DFT results

## In₃GaPAs₃ in No. 156
HSE06 results
volume per atom: 26 Å³ per atom

## MgHg₄SeTe₄ in No. 44
MACE-MPA-0 (machine-learned potential) results
volume per atom: 35 Å³ per atom

## lithium barium calcium phosphide (Li₂BaCaP₂) in No. 164
r2SCAN results
volume per atom: 22 Å³ per atom

## intermetallic U₂Pt₂Sn in No. 127
rVV10 results
volume per atom: 23 Å³ per atom

## copper zinc lead sulfide (Cu₂ZnPbS₄) in No. 31
PBEsol results
volume per atom: 20 Å³ per atom

## iridium palladium silicide (IrPdSi₂) in No. 26
PET-MAD-S 1.6 (machine-learned potential) results
volume per atom: 15 Å³ per atom

## Ni₉Ga₃B₂C in No. 164
PBEsol results
volume per atom: 11 Å³ per atom

## intermetallic Co₂Pt₂Ni₃ in No. 12
PBEsol results
volume per atom: 12 Å³ per atom

## lanthanum rhodium oxide (LaRh₂O₆) in No. 162
MACE-MPA-0 (machine-learned potential) results
volume per atom: 14 Å³ per atom

## barium strontium calcium oxide (Ba₄SrCaO₆) in No. 12
r2SCAN results
volume per atom: 19 Å³ per atom

## lead tin oxide (Pb₃SnO₆) in No. 148
PBEsol results
volume per atom: 14 Å³ per atom

## Cu₂ZnCdGa₂S₆ in No. 1
PBEsol results
volume per atom: 19 Å³ per atom

## TaMo₂Se₄S₂ in No. 8
r²SCAN+D3(BJ) results
volume per atom: 20 Å³ per atom

## intermetallic Ta₈Sn in No. 139
PBEsol results
volume per atom: 18 Å³ per atom

## intermetallic Rh₂Pt₄In₃Sn₅ in No. 6
PBEsol results
volume per atom: 20 Å³ per atom

## barium niobium oxide (Ba₂NbO₄) in No. 139
MACE-MPA-0 (machine-learned potential) results
volume per atom: 17 Å³ per atom